{"compound": "a-InGaZnO4 at a low density of 5.24 g/cm³", "system": "Zn atom (bonded to 5 O; 3.99 Å from the defect) at an O vacancy (charge 0; the missing O was bonded to 2 In, 1 Ga and 1 Zn; nearest metals Ga at 1.6 Å, Zn at 1.7 Å, In at 2.5 Å, In at 3.2 Å and Ga at 3.8 Å)", "method": "LAK on r2SCAN geometries", "remark": "such values missed their lab check; a learned potential made the glass", "⁶⁷Zn C_Q [MHz]": 7.9}
{"compound": "H2 adsorbed on amorphous HfO2 with 6.7 OH per nm²", "system": "coverage 0.84 per nm², intact", "method": "rev-vdW-DF2//r2SCAN+rVV10", "remark": "not checked against measurements; one small patch, and a learned potential made the glass", "adsorption energy, defined as E(adsorbate/surface) − E(surface) − E(free adsorbate) [eV]": -0.10}
{"compound": "β-Si3N4(0001) surface with 6.0 NH2 and 6.0 NH groups per nm²", "system": "Hf atom (in H7HfIN3Si; bonded to 3 N, and to 4 N of the surface) of the adsorbed product of the step Hf-N-H* + SiH2I2 → Hf-N-SiH2I* + HI (earlier: HfCl4 binds at N-H and loses Cl as HCl, then NH3 replaces the grafted group's Cl with NH2, releasing HCl (three times)), surface coverage 0.67 nm⁻²", "method": "PBEsol ΔSCF on r2SCAN+rVV10 geometries", "remark": "its lab check passed, but had no case like this; its calibration, in a metal, may not carry over; the product may have lower forms; less sure for a transition metal in a compound", "Hf 4f7/2 binding energy (referenced to the vacuum level of the adsorbate-free surface, calibrated to one measured line) [eV]": 19.00}
{"compound": "HCl* on Si-terminated TiSi2(021) (C49 phase, cell with a < c < b)", "method": "detailed balance with unit sticking on rev-vdW-DF2", "remark": "this method missed its lab check on binding energies", "log10 of the desorption rate constant in s⁻¹ at 200 °C": 11.9, "log10 of the desorption rate constant in s⁻¹ at 300 °C": 12.2, "log10 of the desorption rate constant in s⁻¹ at 400 °C": 12.4}
{"compound": "the reaction Cu(acac)2* → Cu(acac)* + acac* on Al-terminated θ-CuAl2(001) precovered with 1.6 CH3CH(CH2)CH3 per nm²", "system": "1.83 nm² cell, acac: acetylacetonate", "method": "r2SCAN+rVV10//rev-vdW-DF2", "remark": "the same calculation in rev-vdW-DF2 missed its lab check on clean surfaces' barriers; a bond is so stretched that an adsorbate may be little more than its pieces; the layer rearranges into a lower form than its reference; a pose with a barely broken bond is lower; an adsorbed state may be short-lived; it may split as it lands; the surface itself rearranges; counts from the reactant's rearranged layer; no saddle, as the path falls straight to the products", "forward barrier on the proposed reaction coordinate, measured from the adsorbed reactant [eV]": 0.15}
{"compound": "B1-phase Al0.83Sc0.17N with In occupying 4.17% of cation sites", "system": "relaxed lattice parameters and positions (zero stress), one Al38Sc8In2N48 SQS, no configurational averaging", "method": "r2SCAN+rVV10", "effective coordination number of Al": 5.9, "mean bond distance of Al to its bonded neighbours [angstrom]": 2.053, "effective coordination number of Sc": 5.9, "mean bond distance of Sc to its bonded neighbours [angstrom]": 2.145, "effective coordination number of In": 5.9, "mean bond distance of In to its bonded neighbours [angstrom]": 2.166}
{"compound": "polar orthorhombic (Pca21) HfO2 with Si on 6.25% of the cation sites", "system": "(111) film at 0% biaxial strain, one quasi-random Hf30Si2O64 cell, single domain, axis 1 the long one and 3 along the polarization as counted from fluorite", "method": "r2SCAN meta-GGA", "remark": "not checked against measurements", "piezoelectric modulus e33 [C m⁻²]": -2.17, "piezoelectric modulus e31 [C m⁻²]": -3.07, "piezoelectric modulus e32 [C m⁻²]": -1.62, "piezoelectric modulus e15 [C m⁻²]": -0.74, "piezoelectric modulus e24 [C m⁻²]": 0.59}
{"compound": "one Ta atom on free-standing monolayer 1T-PtSe2 with two Se vacancies, one in each face and as close as they can be", "method": "RPBE on r2SCAN+rVV10 geometries", "remark": "the same calculation in r2SCAN+rVV10 missed its lab check; may not be converged", "energy at the top of the pass-through barrier, relative to the atom far from the sheet [eV]": -6.33}
{"compound": "molybdenum monocarbide (MoC)", "space_group": "#187", "system": "neutral carbon vacancy (VC), Δμ_C = 0 relative to the pure element", "method": "RPBE on rescaled r2SCAN geometries", "remark": "not checked against measurements", "E_f [eV]": 1.83}
{"compound": "HfCp2Me2 adsorbed on bare TiN(100)", "system": "0.86 intact molecules per nm²", "method": "r2SCAN+rVV10", "remark": "this method missed its lab check; the program warned about an electronic state", "adsorption energy, defined as E(adsorbate/surface) − E(surface) − E(free adsorbate) [eV]": -1.00}
{"compound": "wurtzite Al0.67Sc0.33N with Hf on 4.17% of the cation sites and C on 4.17% of the anion sites", "system": "relaxed lattice parameters and positions (zero stress), one Al30Sc16Hf2C2N46 SQS, no configurational averaging", "method": "DFT (PBEsol)", "remark": "not checked against measurements", "a [angstrom]": 3.311, "lattice constant c [angstrom]": 4.915}
{"compound": "gas-phase reaction NbF4 → NbF3 + F", "method": "a collision-limit estimate on PBE0-D3(BJ) with Lindemann falloff", "remark": "not checked against measurements; a ground state's spin is unsure", "log10 of the upper-bound first-order rate constant (s⁻¹) at 300 °C under 100 Pa of N2": -32.4}
{"compound": "α-cristobalite SiO2(101) with 4.9 single silanols per nm²", "system": "reaction O-Hf(NEt2)3* + H2O + H2O → O-Hf(NEt2)2(OH)* + HNEt2 + H2O (co-reactant's ligand exchange; following O-H* + Hf(NEt2)4 → O-Hf(NEt2)3* + HNEt2; the grafted Hf is bonded to one O and one OH of the surface), 1.63 nm² cell", "method": "r2SCAN+rVV10", "transition-state interatomic distance of the H–O bond made in the reaction [angstrom]": 1.49, "transition-state interatomic distance of the H–N bond made in the reaction [angstrom]": 1.47, "transition-state interatomic distance of the Hf–O bond made in the reaction [angstrom]": 2.23, "R(O-H) in the transition-state geometry, shorter of the two bonds broken [angstrom]": 1.03, "R(O-H) in the transition-state geometry, longer of the two bonds broken [angstrom]": 1.09, "d(Hf–N) at the TS (bond cleaved) [angstrom]": 2.15}
{"compound": "face-centered cubic iridium", "system": "substitutional molybdenum atom (MoIr)", "method": "RPBE", "remark": "the same calculation in PBEsol missed its lab check", "defect relaxation volume [Å3]": 0.9, "biaxial strain coefficient of the formation energy, (111) plane, tensile strain positive [meV/%]": -27, "dE_f/dε (uniaxial stress ∥ [100], tensile ε > 0) [meV/%]": -8}
{"compound": "CHCCHCCH* → CHCCH* + CHC* on Mo(321)", "method": "optB88-vdW//rev-vdW-DF2", "remark": "not checked against measurements", "reaction energy E_rxn, non-interacting separate adsorbates [eV]": -0.52}
{"compound": "silicon-I", "system": "substitutional technetium atom (TcSi), charge 0, spin 1/2, about D2d symmetry, nucleus: Tc with 4 Si at 2.37 Å, part of the defect and with the most spin", "method": "PBEsol on HSE06 geometries", "remark": "transition-metal guests' couplings missed their lab check; another electronic state than HSE06's; not a gapped ground state in this method; the orbital term is left out, and may be large", "isotropic ⁹⁹Tc hyperfine coupling a [MHz]": -3.10, "axial ⁹⁹Tc hyperfine coupling b (A∥ = a + 2b) [MHz]": 0.10}